Simulation summary

Formula	System	Method	Remark	Result
a Si vacancy with added H near the interface of SiO2 on Si(001) (model 2)	2.7 Å into the Si from interface 1	hybrid DFT (HSE06)	one site in one model; one charge is only metastable; this method missed its lab check	transition level above valence band of Si (+1/0) -0.02 eV
interstitial H near the interface of Si2N2O on Si(001)	0.8 Å into the amorphous Si2N2O from interface 1, bonded to 1 Si at charge +1, bonded to 1 Si at charge -1	hybrid DFT (HSE06)	one site in one model; includes a wider rearrangement of the stack; this method missed its lab check	transition level above valence band of Si (+1/0) 0.65 eV; transition level below conduction band of Si (+1/0) 0.47 eV; transition level above valence band of amorphous Si2N2O (+1/0) 2.18 eV; transition level below conduction band of amorphous Si2N2O (+1/0) 2.83 eV; transition level above valence band of Si (0/-1) 0.93 eV; transition level below conduction band of Si (0/-1) 0.20 eV
O vacancy near the interface of HfO2/SiO2 on the (001) surface of Si	a-HfO2, 0.9 Å from interface 3 = 2nd SiO2/HfO2 interface, 2×Hf, 1×Si bonded	HISS	one site in one model; includes a wider rearrangement of the stack; its rebonding leaves an atom further out short of a bond; not converged with the cell's size; a lower structure may be missing; the same calculation in HSE06 missed its lab check	transition level above valence band of Si (+2/0) 0.97 eV
H_i near the interfaces of the ZrO2/SiO2/Si(001) stack	first SiO2/ZrO2 interface (no. 2), 0.7 Å into the amorphous SiO2, 1 O bonding in the +1 charge state, 1 Zr bonding in the -1 charge state	TASK	one site in one model; one charge is only metastable; the H stays a proton, with its electrons on the stack's own atoms; its depth differs with its charge; the same calculation in HSE06 missed its lab check	transition level above valence band of Si (0/-1) -2.11 eV